Simulation summary

Nb$_{2}$CaSrO$_{6}$ in Pmn2$_{1}$, +2.25% uniaxial strain along [010] by LAK → density of states within about 0.4 eV of the Fermi energy 0.311 states/eV per atom
GaNiSc in P$\bar{6}$2m, on the lattice of ScPdGa by SCAN → calculated E$_{g}$ 0.00 eV